First-principles data

triclinic Zn3STe2 [P1] by HSE06 → energy of formation -0.5 eV/atom